1. reaction Ni(acac)2(g) + CH3CH2OH(g) → Ni(s) + 2 Hacac(g) + CH2CHOH(g), Hacac: acetylacetone (enol), acac: acetylacetonate: rev-vdW-DF2 (remark: this method missed its lab check, putting depositions too far uphill) electronic reaction energy 0.73 eV, reaction free energy with each gas at 1 bar (200 °C) -0.28 eV, reaction free energy with each gas at 1 bar (300 °C) -0.47 eV, reaction free energy with each gas at 1 bar (400 °C) -0.65 eV
2. reaction Mo(N(CH3)2)4(g) + 17/6 AlH3(N(CH3)3)(g) → Mo(s) + 17/6 AlH2(N(CH3)2)(g) + 17/6 N(CH3)3(g) + HN(CH3)2(g) + 3/4 H2(g) + 1/12 N2(g) + 1/3 CH4(g): r2SCAN+rVV10//rev-vdW-DF2 (remark: this method missed its lab check, putting depositions too far uphill) electronic reaction energy -0.08 eV, reaction free energy with each gas at 1 bar (200 °C) -3.01 eV, reaction free energy with each gas at 1 bar (300 °C) -3.59 eV, reaction free energy with each gas at 1 bar (400 °C) -4.16 eV
3. net deposition reaction of TiSi2(s) from Ti(N(CH3)2)4(g) and 2 SiH2Cl2(g), releasing 2 HN(CH3)2(g), 2 CH3NCH2(g) and 4 HCl(g): optB88-vdW//rev-vdW-DF2 (remark: this method missed its lab check, putting depositions too far uphill) electronic reaction energy 6.00 eV, reaction free energy with each gas at 1 bar (200 °C) 2.57 eV, reaction free energy with each gas at 1 bar (300 °C) 1.90 eV, reaction free energy with each gas at 1 bar (400 °C) 1.23 eV
4. reaction 3 WOF4(g) + 3 CO(g) → W(s) + 2 WF6(g) + 3 CO2(g): RPBE//rev-vdW-DF2 (remark: this method missed its lab check, putting depositions too far uphill) electronic reaction energy -0.83 eV, reaction free energy with each gas at 1 bar (200 °C) 0.56 eV, reaction free energy with each gas at 1 bar (300 °C) 0.81 eV, reaction free energy with each gas at 1 bar (400 °C) 1.05 eV
5. reaction Rh(CH2CHCHCH2)Cp(g) + 15/2 H2(g) → Rh(s) + CH2CHCHCH2(g) + 5 CH4(g): optB88-vdW//rev-vdW-DF2 (remark: this method missed its lab check, putting depositions too far uphill) electronic reaction energy -6.20 eV, reaction free energy with each gas at 1 bar (200 °C) -4.07 eV, reaction free energy with each gas at 1 bar (300 °C) -3.87 eV, reaction free energy with each gas at 1 bar (400 °C) -3.63 eV
6. reaction Co(CH2CHCH2)(CO)3(g) + 2 SiH3N(CH3)2(g) → CoSi2(s) + 5/2 C2H2(g) + 2 HCN(g) + 3 CO(g) + 8 H2(g): r2SCAN+rVV10//rev-vdW-DF2 (remark: this method missed its lab check, putting depositions too far uphill) electronic reaction energy 12.90 eV, reaction free energy with each gas at 1 bar (200 °C) 3.38 eV, reaction free energy with each gas at 1 bar (300 °C) 1.74 eV, reaction free energy with each gas at 1 bar (400 °C) 0.09 eV
7. the reaction 5 TaF5(g) + 10.16 SiHCl3(g) + 11.97 H2(g) → Ta5Si3(s) + 60/17 SiF4(g) + 3.627 SiHF3(g) + 518/17 HCl(g): rev-vdW-DF2 (remark: this method missed its lab check, putting depositions too far uphill) electronic reaction energy 13.43 eV, reaction free energy with each gas at 1 bar (200 °C) 7.06 eV, reaction free energy with each gas at 1 bar (300 °C) 5.71 eV, reaction free energy with each gas at 1 bar (400 °C) 4.38 eV
8. the reaction Pt(acac)2(g) + 6 H2O(g) → Pt(s) + 10 CO(g) + 13 H2(g), acac: acetylacetonate: r2SCAN+rVV10//rev-vdW-DF2 (remark: this method missed its lab check, putting depositions too far uphill) electronic reaction energy 16.96 eV, reaction free energy with each gas at 1 bar (200 °C) 3.50 eV, reaction free energy with each gas at 1 bar (300 °C) 1.33 eV, reaction free energy with each gas at 1 bar (400 °C) -0.85 eV
9. reaction 1/2 [ScI3]2(g) + 5/2 SiH3CH3(g) → ScSi(s) + 3/2 SiI2(g) + 5/2 H2(g) + 5/2 CH4(g): rev-vdW-DF2 (remark: this method missed its lab check, putting depositions too far uphill) electronic reaction energy 2.27 eV, reaction free energy with each gas at 1 bar (200 °C) 0.29 eV, reaction free energy with each gas at 1 bar (300 °C) -0.10 eV, reaction free energy with each gas at 1 bar (400 °C) -0.50 eV
10. reaction Ti(N(CH3)2)2Cl2(g) + 2 Al(CH3)3(g) + 3/2 H2(g) → TiAl(s) + Al(CH3)Cl2(g) + 2 CH3NCH2(g) + 5 CH4(g): r2SCAN+rVV10//rev-vdW-DF2 (remark: this method missed its lab check, putting depositions too far uphill) electronic reaction energy -0.15 eV, reaction free energy with each gas at 1 bar (200 °C) -1.88 eV, reaction free energy with each gas at 1 bar (300 °C) -2.25 eV, reaction free energy with each gas at 1 bar (400 °C) -2.60 eV
11. the reaction Ir(hfac)(CO)2(g) + 5/2 CH3OH(g) → Ir(s) + 5/2 CHCF(g) + 2 CO2(g) + 5/2 HCHO(g) + 7/2 HF(g), hfac: hexafluoroacetylacetonate: RPBE//rev-vdW-DF2 (remark: this method missed its lab check, putting depositions too far uphill) electronic reaction energy 6.26 eV, reaction free energy with each gas at 1 bar (200 °C) 0.53 eV, reaction free energy with each gas at 1 bar (300 °C) -0.53 eV, reaction free energy with each gas at 1 bar (400 °C) -1.60 eV
12. reaction Cu(P(CH3)3)(acac)(g) + 1/2 [Al(N(CH3)2)3]2(g) → Cu(s) + Al(N(CH3)2)2(acac)(g) + P(CH3)3(g) + CH3NCH2(g) + 1/2 H2(g), acac: acetylacetonate: RPBE//rev-vdW-DF2 (remark: this method missed its lab check, putting depositions too far uphill) electronic reaction energy -0.23 eV, reaction free energy with each gas at 1 bar (200 °C) -1.93 eV, reaction free energy with each gas at 1 bar (300 °C) -2.23 eV, reaction free energy with each gas at 1 bar (400 °C) -2.53 eV